DFT results

| formula | space group | case | functional | remark | result | experiment |
|---|---|---|---|---|---|---|
| double perovskite Sr2AlTaO6 | Fm-3m | +2.4% uniaxial strain along [001] | GLLB-SC | - | calculated band gap 6.17 eV | - |
| W2GeSi3 | Cm | - | PBEsol+SOC | - | density of electronic states g(E) within roughly 0.2 eV on either side of the Fermi level 0.109 states/eV per atom | - |
| Sc3Na2RbTe6 | Cm | - | PET-OMAD-S (machine-learned potential) | - | lowest Γ-point phonon frequency excluding acoustic modes (imaginary reported as negative) 60.69 1/cm | - |
| Al2GaB2P5 | Imm2 | - | PET-OMAD-S (machine-learned potential) | - | Debye temperature from elastic constants 579.4 K | - |
| Ga5IrTi3 | P-62m | - | DFT (PBEsol) | - | lowest Γ-point phonon frequency excluding acoustic modes (imaginary reported as negative) 108.5 1/cm; ρph(300 K) in the ab plane 109.8 μΩ-cm; c-axis resistivity due to electron-phonon scattering at room temperature 77.97 μΩ-cm; electron-phonon coupling constant λ 0.508; average distance an electron travels between collisions at room temperature 2.702 nm | - |
| In3Ti | I4/mmm | - | OFR2 | - | average volume per atom 20.6 Å³/atom | - |
| Ga2Ta3Zr | Fmm2 | - | optB88-vdW | - | density of electronic states g(E) within roughly 0.2 eV on either side of the Fermi level 0.506 states/eV per atom | - |
| InSbS | C2/m | - | evGW0@r2SCAN | - | calculated band gap 1.76 eV | - |
| MgTiO3 (magnesium titanium trioxide) | Cmc2_1 | - | r2SCAN meta-GGA | doubtful: two programs disagree under PBEsol | lowest Γ-point phonon frequency excluding acoustic modes (imaginary reported as negative) 67.31 1/cm | - |
| Pd3NiRu4P4 | P-43m | - | DFT-LDA | doubtful: it includes the strain energy of another functional's geometry | formation enthalpy -0.51 eV/atom | - |
| InN | F-43m | - | r2SCAN50 | - | calculated band gap 3.18 eV | band gap 0.61 eV (zincblende, direct) |
| AgKC2 | P4/mmm | - | r2SCAN meta-GGA | - | average volume per atom 23.9 Å³/atom | - |
| NaCl-type barium monotelluride | - | at 2 GPa | B3PW91 | - | calculated minimum vertical band gap 2.848 eV | - |
| delta-TaNO | - | - | r2SCAN meta-GGA | - | lowest Γ-point phonon frequency excluding acoustic modes (imaginary reported as negative) 101.1 1/cm; lattice thermal conductivity (κxx + κyy + κzz)/3 at room temperature 14.08 W m-1 K-1; κL perpendicular to c at room temperature 17.50 W m-1 K-1; lattice thermal conductivity κL along c at room temperature 7.229 W m-1 K-1; average lattice thermal conductivity of the isotopically pure crystal at room temperature 14.09 W m-1 K-1 | - |
| K2SCl6 | C2/m | - | r2SCAN+rVV10 | doubtful | hole effective mass mh* harmonically averaged over directions 1.927 m_e | - |
| Sn7Ge6Pb3 | Pm | - | r2SCAN meta-GGA | - | mass density 6.219 g/cm^3; mean distance to the closest neighbouring atom 2.644 Å; a-axis lattice constant 6.324 Å; b 4.467 Å; c-axis length 17.85 Å; lattice parameter β (conventional cell) 90.01 deg | - |
| Ba2KSbO | P4/mmm | - | MACE-MPA-0+D3(BJ) (machine-learned potential) | - | average volume per atom 30.4 Å³/atom | - |
| Bi2Se2IBr | Pm | - | rVV10 | - | bulk modulus B 23 GPa | - |
| Hg2MgSe3 | Cmc2_1 | - | HSE06 hybrid DFT | - | mass density 6.456 g/cm^3; mean distance to the closest neighbouring atom 2.610 Å; a-axis lattice constant 12.92 Å; b 7.466 Å; c-axis length 7.063 Å; average distance between Se and its 4 nearest neighbours 2.643 Å | - |
| CoMn | Pmma | +1% biaxial strain in the (001) plane, other dimensions held | HSE06 hybrid DFT | - | density of electronic states g(E) within roughly 0.2 eV on either side of the Fermi level 0.445 states/eV per atom; average band velocity magnitude at EF 5.634 10⁵ m/s; E_strain 4.911 meV per atom; average in-plane stress (σxx + σyy)/2 (tensile > 0) 7.602 GPa | - |
| MoIrRuNb | Pmmm | - | DFT-LDA | - | average volume per atom 14.7 Å³/atom | - |
| Ti2Zn2InGa | P-6m2 | - | DFT (PBEsol) | - | density of electronic states g(E) within roughly 0.2 eV on either side of the Fermi level 0.350 states/eV per atom; arithmetic mean of the Voigt and Reuss shear moduli 72.21 GPa; isotropic Young's modulus in the Voigt–Reuss–Hill (VRH) scheme 178.8 GPa; c11 213.9 GPa; c12 93.37 GPa; c13 54.47 GPa | - |
| AgAlSiS4 | I-4 | - | DFT (PBEsol) | - | calculated minimum vertical band gap 2.903 eV | - |
| Al2ScN3 | Imm2 | - | HSE06 hybrid DFT | - | calculated band gap 3.73 eV | - |
| Al4In3P4As3 | R3m | at 2 GPa | DFT (PBEsol) | - | calculated minimum vertical band gap 1.008 eV | - |
| Heusler MgNi2In | Fm-3m | - | TPSS | - | formation enthalpy -0.18 eV/atom | - |
| Sn3AlSr | I4mm | - | PET-OMAD-S (machine-learned potential) | doubtful: this method may have relaxed the cell to another structure than the given one; without LO-TO splitting | ω_max(Γ) 273 1/cm | - |
| LiHfRhSn | F-43m | - | DFT (PBEsol) | - | c44 100.0 GPa; νH 0.275; aggregate compressional wave velocity VP 4.816 km/s; speed of sound (shear waves, polycrystal) 2.681 km/s; Debye temperature from elastic constants 351.2 K | - |
| Rh4Nb4SbAs3 | P-43m | - | DFT (PBEsol) | - | formation enthalpy -0.36 eV/atom | - |
| GaCaSrSbO6 | I-4 | - | DFT-LDA | - | relative permittivity εr (electronic contribution, averaged over directions) 4.336; orientationally averaged refractive index in the long-wavelength limit 2.082; optical anisotropy Δn (ne − no) 0.014 | - |
| CdFr2Te2 | Ibam | - | r2SCAN meta-GGA | - | lowest Γ-point phonon frequency excluding acoustic modes (imaginary reported as negative) 30.46 1/cm; relative permittivity εr (electronic contribution, averaged over directions) 4.483; orientationally averaged refractive index in the long-wavelength limit 2.117 | - |
| RuCuAl4 | R-3m | - | rMS-RPBEl | - | density of electronic states g(E) within roughly 0.2 eV on either side of the Fermi level 0.367 states/eV per atom | - |